Crystal	System	Functional	Remark	Radius of the largest void, to the nearest nucleus (at 21% strain) [Å]	Largest lateral slip between neighbouring atoms (at 21% strain) [Å]
fcc Cu Σ5(210)[001] symmetric tilt grain boundary with substitutional Si	0.14 nm² of boundary per Si atom, tensile test along the boundary normal at T = 0 K, in-plane lattice constants held fixed, 30-site bicrystal, shortest in-plane dimension 3.6 Å, boundary separation 12 Å, zero strain at the length of the solute-free bicrystal	r²SCAN	not fully relaxed	2.8	2.1